a-InGaZnO₄ (low density, 4.75 g/cc), In atom (bonded to 5 O at 2.06 to 2.22 Å), defect-free, quenched sample 3
functional: r2SCAN with semicore states
remark: such values missed their lab check, which had only other elements; a learned potential made the glass
¹¹⁵In C_Q: 208 MHz